Simulation summary

| formula | system | theory | remark | vertical charge transition level above the GaAs VBM (charge 0 → -1) [eV] | energy gained by relaxing the defect in charge state -1 from the geometry of charge state 0 [eV] | configuration-coordinate difference ΔQ between the 0 and -1 charge states [amu^½ Å] |
|---|---|---|---|---|---|---|
| Ga-site vacancy close to the HfO₂/GaAs(110) interface | in GaAs, 3.3 Å off interface 2, lower face (110) of GaAs against HfO₂, bonded to 4 As | HSE06 hybrid DFT | one site in one model; a metastable level; a broken-symmetry spin state; this method missed its lab check; includes rebonding | 0.74 | 0.60 | 7.8 |